Calculated properties

binary-encounter-Bethe (BEB) theory on Hartree-Fock orbitals with an ωB97M-V threshold run on gaseous Ru(CO)(NH3), name: ammine(carbonyl)ruthenium (remark: not checked against measurements; Hartree-Fock's electronic state may differ from DFT's) finished: total ionization cross section at an incident electron energy of 8 eV = 0.251 Å², total ionization cross section at an incident electron energy of 10 eV = 1.13 Å², total ionization cross section at an incident electron energy of 12 eV = 2.19 Å², total ionization cross section at an incident electron energy of 15 eV = 3.59 Å², total ionization cross section at an incident electron energy of 20 eV = 5.93 Å², total ionization cross section at an incident electron energy of 30 eV = 9.39 Å²
RPBE + defect scattering theory run on Ru₂Al₃ [I4/mmm], off-center O on the Ru site (remark: not checked against measurements) finished: average residual resistivity per at.% over crystal directions, dilute limit = 40.4 μΩ cm per at.%
B3LYP-D4/C-PCM run on second transition state in the aqueous cleavage of the Si-Si bond of SiH(OH)-SiH2 in the ring SiH(OH)(SiH2)4 (a cluster model of amorphous silicon) by HF2⁻, 3 further explicit waters, etchant at 1 mol/L, associative path; at this point: Si-Si breaks finished: Si-Si bond distance (bond to the leaving group) = 3.170 angstrom, imaginary frequency magnitude = 86 1/cm
r²SCAN ΔSCF on r²SCAN+rVV10 geometries run on uncovered (0001) face of ruthenium, N atom (bonded to Ru of the surface) of reacted NF3 (split into N (on Ru) and 3 × F (on Ru)), adsorption density 0.99 nm⁻² (remark: not checked against measurements; other products may be lower) finished: shift in N 1s core ionisation energy (binding energy plus adsorbate-free surface work function) relative to nitrogen attached to 3 F in NF₃ gas = -12.30 eV, initial-state component of the N 1s XPS chemical shift with respect to N coordinated by 3 F in gaseous NF₃, after addition of the adsorbate-free substrate's work function = -6.31 eV, screening contribution to the N 1s binding energy shift with respect to N bound to 3 F in gaseous NF₃, with the work function of the adsorbate-free surface added = -5.99 eV
r²SCAN+rVV10//rev-vdW-DF2 run on the reaction MoF5(g) + 5/8 Si2Cl6(g) + 15/8 H2(g) → Mo(s) + 5/4 SiF4(g) + 15/4 HCl(g) (remark: this method missed its lab check, putting depositions too far uphill) finished: electronic energy change of the reaction, ΔE = -2.99 eV, thermodynamic driving force as ΔG of reaction at 200 °C, each gas at 1 bar = -3.78 eV, thermodynamic driving force as ΔG of reaction at 300 °C, each gas at 1 bar = -3.94 eV, thermodynamic driving force as ΔG of reaction at 400 °C, each gas at 1 bar = -4.10 eV
ωB97X-V run on the product complex of the gas-phase ligand exchange MoF5 + Al(CH3)3 → Mo(CH3)F4 + Al(CH3)2F, doublet finished: separation of the aluminum and fluorine atoms between which the reaction forms a bond = 1.79 angstrom, MBO(Al–F) for the bond formed during the reaction = 0.62
ωB97M-V//ωB97X-D3(BJ) run on the gas-phase dissociative electron attachment e⁻ + AlMe2(SH) → AlMe2⁻ + SH (remark: not checked against measurements) finished: thermodynamic energy threshold E_thr at 0 K = 3.35 eV
RPBE//r²SCAN+rVV10 run on clean Si₀.₅Ge₀.₅(001)-(2×1) with a_in-plane = a_Si (ε = −2.0%), reaction PH3(g) → PH2* + H* (dissociative adsorption) at the two atoms of one dimer (bare Ge and bare Ge), slab model with a 2.36 nm² lateral cell (remark: not checked against measurements; one random arrangement of the alloy; the adsorbed state is at another site) finished: energy of adsorption before reaction, with negative values for bound states = -0.68 eV
r²SCAN+rVV10 run on Si₃₆N₂₂C₂₈H₅₄ model of a-SiCN:H at 39 at% H, one He atom, TS structure at the bottleneck window of one cell, a ring made up of 12 Si, 5 C and 7 N, centered 1.76 Å from the nearest atom of the guest-free glass, shortest contact r(He···H) = 1.93 Å (remark: the glass is a bond-switching model) finished: harmonic vibrational frequency of the guest's highest mode with the glass atoms frozen = 570 1/cm, harmonic wavenumber ν̃ of the 2nd highest guest mode in a rigid glass matrix = 190 1/cm
HSE06 (partly with r²SCAN force constants) + T-matrix and Boltzmann transport run on β-trisilicon tetranitride, point defect As_{N}, neutral off-center As on the N 6h site, 1×10²⁰ defects/cm³, directionally averaged (remark: the same calculation in r2SCAN missed its lab check; may not be converged in the phonon mesh; this method makes the pure crystal's conductivity far too high) finished: κ_lat at 300 K with boundary scattering (L = 20 nm) = 17.4 W/mK, κ_lat at 300 K with boundary scattering (L = 100 nm) = 31.1 W/mK, κ_lat at 300 K with boundary scattering (L = 1000 nm) = 47.4 W/mK
transition-state theory on rev-vdW-DF2//r²SCAN+rVV10 run on disordered RuO₂ layer on Ru(0001), with 3.8 OH per nm² (a model of ruthenium's native oxide), reaction [C6H6N]* + Ru(tmm)(CO)3 → [C6H6N]Ru(tmm)(CO)2* + CO (Ru(tmm)(CO)3 = tricarbonyl(trimethylenemethane)ruthenium) at a full inhibitor layer of aniline (bound by aniline + OH* → C6H6N* + H2O; 3.8 per nm²), surface cell area 1.57 nm², p = 10 Pa (remark: not checked against measurements; from a constrained structure, not a true saddle; its electronic state is in doubt; one patch of a glass that a learned potential made; the final products' energy is unknown; with estimated vibrations) finished: log10 of the site-normalised net rate (s⁻¹) at 150 °C, parallel reactions not considered = -40.8, log10 of the site-normalised net rate (s⁻¹) at 250 °C, parallel reactions not considered = -33.2, log10 of the site-normalised net rate (s⁻¹) at 350 °C, parallel reactions not considered = -28.1
r²SCAN+rVV10//rev-vdW-DF2 run on CH₃CHCH(ads) → CH₃CCH(ads) + H(ads) on Si-terminated IrSi(011) (axes b < a < c) (remark: not checked against measurements) finished: ΔE_rxn (species adsorbed separately) = -0.07 eV
LAK on r²SCAN geometries run on low-density a-InGaZnO₄ (ρ = 5.53 g/cm³), Ga atom (bonded to 4 O; to 6 O without the defect; 2.09 Å from the defect) at an O vacancy (charge +2; the missing O was bonded to 2 Ga and 1 Zn; nearest metals Ga at 1.8 Å, Zn at 2.0 Å, Ga at 2.1 Å, Ga at 3.3 Å and Ga at 3.7 Å) (remark: such values missed their lab check; a learned potential made the glass) finished: gallium-71 quadrupolar coupling C_Q = 19.9 MHz
HSE06-D3(BJ)//r²SCAN+rVV10 run on amorphous HfO₂ with 6.7 OH per 100 Å² of surface, inhibitor layer of trichloro(propyl)silane (bound by Si(nPr)Cl3 + H* → SiC3H7Cl2* + HCl), 1.19 nm² of surface per supercell (remark: r2SCAN+rVV10 missed its lab check on layers' densities and losses; one patch of a glass that a learned potential made) finished: reaction energy per added molecule from 0 to 0.8 per nm² = -1.16 eV, reaction energy per added molecule from 0.8 to 1.7 per nm² = -1.00 eV, reaction energy per added molecule from 1.7 to 2.5 per nm² = -0.68 eV, reaction energy per added molecule from 2.5 to 3.3 per nm² = -0.28 eV
ωB97M-V//ωB97X-D3(BJ) run on gaseous POBr2, name: dibromooxophosphorus (remark: not checked against measurements) finished: VIE = 9.65 eV, adiabatic IP = 8.60 eV, E(neutral) − E(anion) with both at the neutral equilibrium geometry = 2.90 eV, adiabatic electron affinity (EA_a) = 3.83 eV, VDE of the anion = 4.36 eV
r²SCAN on HSE06 geometries run on monoclinic zirconium oxide, point defect Cl_{O}, charge +2, spin 1/2, on the O site with 3 Zr at a mean 2.09 Å, about C1 symmetry, nucleus: Zr with 7 O at 2.05 to 2.31 Å, 2.15 Å from the atom with the most spin (remark: this charge is never the stable one; the isotropic part lacks core polarization; in a test radical the isotropic part was over 25% off the all-electron value) finished: b(⁹¹Zr) (axial hf coupling, A∥ = a + 2b) = 0.48 MHz
HSE06 ΔSCF on r²SCAN geometries run on amorphous ternary oxide containing indium and zinc in a mole ratio of 1 to 3, In atom (with a share of the trapped electrons; neighbours O at 2.18, 2.21, 2.24 and 2.30 Å; nearest metal Zn at 2.70 Å; 3.6 Å from the defect) at interstitial H (charge -1; as a hydroxyl; nearest metals Zn at 2.3 Å, Zn at 2.4 Å, Zn at 2.5 Å, Zn at 2.7 Å and Zn at 2.9 Å) (remark: not checked against measurements; a learned potential made the glass; it may ionize in a larger cell; metals trap two of the electrons, and in HSE06 such forms are almost never as stable as charge +1; includes a lasting rearrangement of the glass; without the cell's charged background, about 0.2 eV higher per unit of positive charge) finished: In 3d binding energy relative to the average for indium in the defect-free film = -0.68 eV
rev-vdW-DF2 run on reaction Rh(acac)(cod)* → Rh(cod)* + acac* on Rh(111) precovered with 0.6 acac per nm², 1.57 nm² cell, acac: acetylacetonate, cod: 1,5-cyclooctadiene (remark: DFT didn't follow the whole path) finished: TS Rh···O distance (bond cleavage) = 2.74 angstrom, magnitude of the imaginary frequency at the transition state in the rigid-slab approximation = 41 1/cm, transition-state net Bader charge of the adsorbate = -0.43 e, change in forward activation energy on including zero-point energy = -0.04 eV
r²SCAN+rVV10//rev-vdW-DF2 run on acetylacetone (Hacac) adsorbed on the Ir(211) surface, Hacac: acetylacetone (enol) (remark: the same calculation in rev-vdW-DF2 missed its lab check on binding energies) finished: Gibbs adsorption energy within the harmonic approximation at 200 °C and 10 Pa = -1.29 eV, Gibbs adsorption energy within the harmonic approximation at 300 °C and 10 Pa = -0.99 eV, Gibbs adsorption energy within the harmonic approximation at 400 °C and 10 Pa = -0.69 eV
r²SCAN+rVV10 with PBEsol's Born charges and ε∞ run on rutile cell of 8 TiO₂ formula units in which 1 Ba and 2 Ta occupy Ti sites, lowest-energy ordering found, stress-free Cm structure, ideal rutile setting with a ≤ b, clamped single-domain response at 0 K (remark: this method missed its lab check; the rutile cell is probably only metastable; the rutile cell is partly reconstructed; undoped rutile TiO2 comes out much too soft) finished: mean static relative permittivity = 24.7, ε_s along a = 22.2, static dielectric constant along b = 22.2, static permittivity ε_c = 29.7
ωB97M-V/SMD//B3LYP-D4 run on the intermediate in the aqueous cleavage of the Si-O bond of Si(OSiH3)2(NH2)-OSiH3 (a cluster model of silicon oxynitride) by F⁻, 3 further explicit waters, etchant at 1 mol/L, associative path; at this point: adduct finished: WBI of the Si–O bond to the leaving group = 0.54, charge of the central Si in Knizia's intrinsic atomic orbital scheme = 1.84 e, IAO charge q(O) of the leaving atom = -1.02 e, new-bond Si–F Wiberg index = 0.43
BEEF-vdW on rescaled rev-vdW-DF2 geometries run on Br substituting for one Al atom at a depth of 4.0 Å in Al-terminated Al₃Ti(110) (remark: the same calculation in rev-vdW-DF2 missed its lab check on pure metals) finished: Br-for-Al substitutional energy with μ(Br) = E(HBr, gas) − ½E(H₂, gas) and μ(Al) = E(solid Al) per atom = 2.14 eV
PBEsol ΔSCF on r²SCAN+rVV10 geometries run on uncovered (110) face of tungsten, surface W atom (bonded to 10 W, and to Ge of the adsorbate; 0.1 Å above the adsorbate-free surface's top heavy atom) beside reacted GeH4 (split into GeH (on W) and 3 × H (on W)), adsorption density 0.88 nm⁻² (remark: its lab check passed, but had no case like this; other products may be lower) finished: W 4f7/2 BE (vs. E_F, one-point calibration to experiment) = 31.24 eV, W 4f7/2 BE shift from the substrate signal = -0.16 eV
ωB97M-V//r²SCAN+rVV10 run on H-terminated Si(111) with one H per top-layer Si atom, etch step (*Si)2Si(OH)2 + H2O2(g) → (*Si)Si(OH)3 + *Si(OH) (H2O2 breaking the Si-Si back bond; once the site has reacted with 1 H2O), periodic surface cell, 1.15 nm² in area (remark: not checked against measurements) finished: energy change from the separated reactants to the product = -4.79 eV